First-principles data

formula & space group & case & theory & remark & result \\
\hline
acid hydrolysis of the Si–O bond in the low-k organosilicate cluster model Si(CH3)F2-OSiH3 by aqueous H3O⁺ & - & 1 M etchant, 3 more waters treated explicitly, associative channel & DLPNO-CCSD(T)/CBS//B3LYP-D4 plus ωB97M-V/SMD solvation & this method missed its lab check; the change with temperature is unreliable; probably too high, as the hydronium must stay beside the bond & log10(k_Eyring/s⁻¹) per bond at 80 °C with 1 mol/L etchant -4.5; log10(k_Eyring/s⁻¹) per bond at 160 °C with 1 mol/L etchant -3.2 \\
Sn_6/H:Si(100)-(2×1), each dimer atom singly H-capped & - & most stable cluster geometry obtained, surface reaction not included & DFT-PBEsol & the same calculation in r2SCAN+rVV10 missed its lab check; the program warned about an electronic state & energy released per atom on forming the adsorbed cluster from free gas-phase atoms (positive if exothermic) 2.97 eV \\
polar Pca2₁ Hf0.5Zr0.5O2 with cation-site fractions of 6.25% Zn and 6.25% W & - & relaxed lattice parameters and positions (zero stress), one Hf14Zr14Zn2W2O64 SQS, no configurational averaging & DFT (LDA) & not checked against measurements & tr(ε_∞)/3 5.51 \\
gaseous W(CO)4(NCMe) & - & name: (acetonitrile)tetracarbonyltungsten & G0W0@ωB97X-D3(BJ)//ωB97X-D3(BJ) & not checked against measurements & ionisation energy of occupied level 1, counted from the highest, degenerate levels grouped 7.7 eV; ionisation energy of occupied level 2, counted from the highest, degenerate levels grouped 8.2 eV; ionisation energy of occupied level 3, counted from the highest, degenerate levels grouped 8.7 eV; ionisation energy of occupied level 4, counted from the highest, degenerate levels grouped 12.5 eV; ionisation energy of occupied level 5, counted from the highest, degenerate levels grouped 12.7 eV; ionisation energy of occupied level 6, counted from the highest, degenerate levels grouped 13.8 eV \\
an extra Be atom in amorphous Ru50Ti50 & - & relaxed from the largest voids, mean over sites & DFT-r2SCAN & a learned potential made the glass & local moment on the Be atom at the top of the lowest migration barrier 0 Bohr magnetons; distance between Be and the closest neighboring atom at the saddle point of the lowest-barrier jump 2.19 Å \\
clean a-HfO2 & - & etch step ClF3(g) → ClF (near the surface, with no covalent bond to it) + F (on 1 Hf) + F (on 1 O) (ClF3 breaking its Cl-F bond), 1.19 nm² slab cell & r2SCAN+rVV10 & not checked against measurements; one patch of a glass that a learned potential made & overall reaction energy of the same dissociative step from non-interacting reactants to the most stable final state found (which may not be bonded as written) -2.99 eV \\
crystalline InGaZnO4 (R3m) at a substitutional I doping level of 1.4×10²¹/cm³ (O-site fraction 2.78%) & - & Ga–Zn layer-segregated crystal, periodically repeated neutral dopant, site next to 1 Ga and 3 Zn, fixed undoped r2SCAN cell, no spin–orbit coupling & TASK on r2SCAN geometries & the same calculation in HSE06 missed its lab check & ε_F − ε_v 3.875 eV; shift of the absorption edge to higher energy 1.220 eV; electron optical mass 0.471 m_e; unscreened plasma frequency 2.00 eV \\
amorphous InGaZnO4 (cooled at 270 K/ps) & - & O atom (neighbours Ga at 1.87 Å (which has 4 O), Zn at 1.97 Å (4 O), Ga at 2.05 Å (4 O), Zn at 2.12 Å (4 O); 2.38 Å from the defect) at an O vacancy with one H 2.3 Å away (charge -1; as H on metal; the missing O was bonded to 2 In and 2 Zn; the metals nearest to the vacant site are Zn at 1.6 Å, In at 1.8 Å, Zn at 1.9 Å, In at 2.3 Å and Ga at 3.4 Å) & r2SCAN ΔSCF & not checked against measurements; a learned potential made the glass; it may ionize in a larger cell; metals trap two of the electrons, and in HSE06 such forms are almost never as stable as charge +1; without the cell's charged background, about 0.2 eV higher per unit of positive charge & ΔE_B(O 1s) with respect to the pristine-film O average 0.22 eV \\
Ru & P63/mmc & Cu-F pair (Cu on Ru's site and F off-centre on a vacant Ru site), 96-site supercell, 3.44 Å apart, on lattice sites 3.79 Å apart, sharing 2 host neighbours, F beside 3 Ru & PBEsol on rescaled r2SCAN geometries & the same calculation in r2SCAN missed its lab check on indium's pairs in Cu and Ag; may include binding to the vacancy beside F & binding energy (positive for attraction) 0.004 eV \\
diamond (carbon) & - & Ge(C)–O(C) complex, charge -1, spin 1/2, about C1 symmetry, nucleus: C with 1 O at 1.31 Å and 3 C at 1.50 to 1.53 Å, 3.03 Å from the atom with the most spin & PBEsol on HSE06 geometries & - & ¹³C Fermi contact term a 23.2 MHz; ¹³C anisotropic hyperfine parameter b (A∥ = a + 2b) 4.06 MHz; spin density integrated over the atom's Voronoi cell 0.028 electrons \\
tetragonal PbTiO3 & P4mm & interstitial Au & DFT-HSE06 & this charge state isn't settled & shortest Au–O separation, defect charge +3 1.97 Å; shortest Au–O separation, defect charge +1 2.06 Å \\
otherwise hydrogen-covered (0001) surface of InN in its (2 × 2) reconstruction with nitrogen adatoms & - & reaction OH* + H* → H2O(g) (recombinative desorption) at an adatom and the nearest rest atom (N-H and In-OH), in-plane supercell area 1.30 nm² & r2SCAN+rVV10 & not checked against measurements & ΔE_rxn (adsorbed products, before desorption) 2.43 eV \\
oxygen interstitial (O_i) in amorphous Ga-Zn oxide with Ga:Zn = 1:2 & - & mean across sites & DD-PBE0 & a learned potential made the glass; not checked against measurements; it may sooner change its charge at some sites; a lower hop is often missed & lowest single-hop barrier (charge -2, the spare oxide ion moves on) 0.87 eV \\
adsorbate-free Al(111) & - & surface Al atom (bonded to 6 Al, and to Cl and W of the adsorbate; 0.4 Å above the adsorbate-free surface's top heavy atom; one of 2 alike) beside intact adsorbed WCl5, surface coverage 0.91 nm⁻² & r2SCAN ΔSCF on r2SCAN+rVV10 geometries & its lab check passed, but had no case like this; may be in another magnetic state & Al 2p3/2 core-level binding energy relative to E_F (calibrated against one experimental peak) 72.60 eV; Al 2p3/2 relative binding energy (substrate line set to zero) -0.05 eV; initial-state contribution to the Al 2p3/2 core-level shift relative to the substrate peak 0.13 eV; final-state (screening) contribution to the Al 2p3/2 binding energy shift from the substrate line -0.18 eV \\
amorphous In-Ga-Zn oxide (In:Ga:Zn = 2:1:2) & - & Zn atom (neighbours O at 1.98, 2.00 and 2.00 Å; H at 1.65 Å; nearest metal In at 2.94 Å; 1.65 Å from the defect) at interstitial H (charge -1; as H on metal; nearest metals Zn at 1.7 Å, Ga at 2.0 Å, Zn at 2.0 Å, Ga at 3.1 Å and Zn at 3.2 Å) & HSE06 ΔSCF on r2SCAN geometries & not checked against measurements; a learned potential made the glass; usually not the lowest form at this charge; without the cell's charged background, about 0.2 eV higher per unit of positive charge & ΔE_B(Zn 2p) with respect to the pristine-film Zn average 0.16 eV \\
GaAs (gallium arsenide) & F-43m & Se dopant on the As sublattice at the Ga-core Lomer dislocation (pure edge), Burgers vector 1/2⟨110⟩, line along ⟨110⟩, glide plane (001), core structure: 5/7 ring, one defect per 16.0 Å of line & dielectric-dependent r2SCAN hybrid on r2SCAN geometries & the same calculation in r2SCAN missed its lab check in Si; includes the potential of a charged line, which depends on the cell; the crystal between the cell's cores is strongly sheared & dislocation binding energy of the defect with charge +1, positive if attractive 0.86 eV \\
Ga dangling bond with two As and one O back-bond near the Al2O3/Ga-terminated GaAs(001) interface & - & 0.8 Å into the GaAs from interface 1, the upper cation-terminated (001) face of GaAs against Al2O3, total charge 0, reaction: among the atoms of Ga-H + HF, a step that breaks Ga-H, Al-O, Al-O, O-Al and F-H and forms Ga-O, O-Al, O-Al, Al-F, Al-F, Al-O, Al-O and H-H & r2SCAN + transition-state theory with a kT/h prefactor & one path at one site in one model; a more direct path may be much lower; the products have a lower arrangement; not checked against measurements & log10(k_rev/s⁻¹) with zero-point energy correction at 125 °C -5.5; log10(k_rev/s⁻¹) with zero-point energy correction at 400 °C 2.3 \\
amorphous indium-gallium oxide (3:1 In:Ga) & - & O atom (of a hydroxyl; neighbours Ga at 1.85 Å (which has 4 O), In at 2.27 Å (6 O), In at 2.40 Å (6 O); H at 0.977 Å; 0.98 Å from the defect) at interstitial H (charge -1; as a hydroxyl; nearest metals Ga at 2.3 Å, In at 2.6 Å, In at 2.8 Å, Ga at 3.0 Å and In at 3.3 Å) & r2SCAN ΔSCF & a learned potential made the glass; the structure isn't a minimum in HSE06; it may ionize in a larger cell; metals trap two of the electrons, and in HSE06 such forms are almost never as stable as charge +1; includes a lasting rearrangement of the glass; without the cell's charged background, about 0.2 eV higher per unit of positive charge & ΔE_B(O 1s) with respect to the pristine-film O average 1.91 eV \\
amorphous Al2O3 with 7.2 OH per nm² & - & F atom (in F5W; bonded to W; accepting 2 H bonds from O; one of 4 alike) of the adsorbed product of the step O-H* + WF6 → O-WF5* + HF, coverage 0.90 per nm² & r2SCAN+rVV10 & one small patch, and a learned potential made the glass; the surface is metastable, as it has a lower form; the product may have lower forms & r(F-W) 1.91 Å; shortest H···acceptor distance among hydrogen bonds accepted from O 1.88 Å; vertical offset Δz from the highest non-H atom of the pre-adsorption surface 0.4 Å \\
Al(C2H5)_ads + H_ads → Al_ads + C2H6_ads on aluminum-terminated Ni2Al3(10-11) & - & - & RPBE//rev-vdW-DF2 & this method puts whole depositions too far uphill & ΔE_rxn (species adsorbed separately) 0.12 eV \\
amorphous indium gallium zinc oxide with an atomic ratio of In:Ga:Zn = 5:1:6 & - & O atom (bonded to 1 Ga and 3 Zn; 2.90 Å from the defect) at an O vacancy holding one H (charge +1; as H on metal; the missing O was bonded to 2 In and 1 Ga; nearest metals Ga at 1.8 Å, In at 2.5 Å, In at 2.5 Å, Zn at 3.2 Å and In at 3.6 Å) & DFT-r2SCAN & such values missed their lab check; a learned potential made the glass & ¹⁷O C_Q 1.83 MHz; asymmetry parameter of the nuclear quadrupole interaction 0.55 \\
N(CH3)2 adsorbed on Mo(321) precovered with 7.2 C per nm² & - & 1.67 nm² cell & r2SCAN+rVV10//rev-vdW-DF2 & the same calculation in rev-vdW-DF2 missed its lab check on clean surfaces; the surface itself rearranges & formation energy w.r.t. CH4(g) + NH3(g) + H2(g) -0.28 eV \\
borophosphosilicate glass with three B and two P to 14 Si (modelled as Si28B6P4O75) & - & reaction B-O + CH3OH → B-OCH3 + H-O of one molecule with one B-O bond, at one 1.36 Å bond picked as typical, with the attacked B bonded to 3 O, and the leaving O to 1 B and 1 Si at an angle of 139° to the bond & transition-state theory on r2SCAN+rVV10 & not checked against measurements; the glass is a bond-switching model; other bonds change too; no tunnelling or back reaction & log10 of the rate in s⁻¹, normalized per bond, at the equilibrium gas loading for 1 bar and 400 °C -5.5; log10 of the rate in s⁻¹, normalized per bond, at the equilibrium gas loading for 1 bar and 900 °C -1.5 \\
a 6-atom Zn cluster on Ag(111) & - & unreacted with the surface & r2SCAN+rVV10 & this method missed its lab check & heaped or upright minus flat-lying energy difference 0.05 eV \\
bixbyite In2O3 & Ia-3 & Mg on In's site next to Ti on In's site, charge 0, on the In site with 6 O at 2.18 Å and the In site with 6 O at 2.13 to 2.23 Å & DFT-r2SCAN & such values missed their lab check, which had only other elements & In 3d initial-state CLS (binding-energy scale, perfect-crystal reference) of one atom at a distance of 2.8 Å from the defect centre -0.03 eV; In 3d initial-state CLS (binding-energy scale, perfect-crystal reference) of one atom at a distance of 4.3 Å from the defect centre -0.15 eV; In 3d initial-state CLS (binding-energy scale, perfect-crystal reference) of one atom at a distance of 4.4 Å from the defect centre -0.15 eV; In 3d initial-state CLS (binding-energy scale, perfect-crystal reference) of one atom at a distance of 4.9 Å from the defect centre -0.16 eV \\
the reaction 1/3 [CuI]3(g) + SiH(CH3)3(g) → Cu(s) + SiI(CH3)3(g) + 1/2 H2(g) & - & - & ωB97M(2) with measured sublimation enthalpies & the same calculation in ωB97M-V missed its lab check & reaction enthalpy ΔH at T = 298 K -0.37 eV \\
amorphous indium-gallium oxide (1:2 In:Ga) & - & O atom (of a hydroxyl; neighbours Ga at 1.92 Å (which has 4 O), In at 2.13 Å (6 O); H at 0.976 Å; 0.98 Å from the defect) at interstitial H (charge +1; as a hydroxyl; nearest metals Ga at 2.5 Å, In at 2.6 Å, Ga at 2.7 Å, Ga at 2.8 Å and In at 3.2 Å) & r2SCAN with half a core hole & such values missed their lab check; a learned potential made the glass & chemical shift of the O K absorption edge onset vs. the same atom with the defect absent 2.27 eV; E_centroid(with defect) − E_centroid(without defect) for the same atom's O K-edge absorption 1.58 eV \\
adsorbate-free Ir(111) & - & band of the rock of CH3 bonded to C (mixed with the twist of CH2 bonded to C and Ir; the 3rd highest in wavenumber of 3 such; one mode per cell) at the reacting site after the step ZnEt* → Zn* + Et* (earlier: ZnEt2 dissociates at its bond to Et), 1.0 nm² per periodic cell & DFT-PBEsol & not checked against measurements; the product may have lower forms & surface-normal component of the infrared intensity per cell 0.0 km/mol \\
Mo-site-doped 2H-MoTe2 (P63/mmc) with an atomic ratio V/(Mo + V) of 4.17% (5.4×10²⁰ cm⁻³) & - & layered bulk crystal, periodic neutral dopants, pristine r2SCAN+rVV10 cell, no SOC & r2SCAN on r2SCAN+rVV10 geometries & the same calculation in HSE06 missed its lab check; the sampled k-points may miss some valleys & hole conductivity effective mass 1.47 m_e; unscreened plasma frequency 0.713 eV \\
gas-phase reaction SnCl2I2 + HI → SnClI3 + HCl & - & - & transition-state theory with Eckart tunneling on r2SCAN-D4//ωB97X-D3(BJ) & the same calculation in ωB97M-V missed its lab check on rates & log₁₀ of the second-order rate constant (cm³ molecule⁻¹ s⁻¹) in the infinite-pressure limit at 100 °C -21.6; log₁₀ of the second-order rate constant (cm³ molecule⁻¹ s⁻¹) in the infinite-pressure limit at 200 °C -20.0; log₁₀ of the second-order rate constant (cm³ molecule⁻¹ s⁻¹) in the infinite-pressure limit at 300 °C -18.8; log₁₀ of the second-order rate constant (cm³ molecule⁻¹ s⁻¹) in the infinite-pressure limit at 400 °C -18.0 \\
clean Ge(100)-p(2×2) with buckled dimers & - & surface Ge atom (bonded to 3 Ge, and to C of the adsorbate; 0.5 Å below the adsorbate-free surface's top heavy atom; one of 2 alike) beside intact adsorbed C2H4, surface coverage 0.78 nm⁻² & PBEsol ΔSCF on r2SCAN+rVV10 geometries & a 3p hole stands in for the 3d one & Ge 3d5/2 BE (vs. E_vac of the adsorbate-free surface, one-point calibration to experiment) 33.53 eV; Ge 3d5/2 relative binding energy (substrate line set to zero) -0.29 eV \\
(110) MgF2 surface & - & reaction MgI2* → Mg vacancy + MgI2(g) at a top Mg atom (originally bonded to 5 F), 1.58 nm² slab cell & rev-vdW-DF2//r2SCAN+rVV10 & not checked against measurements; a state may be metastable & etch product desorption energy 3.05 eV \\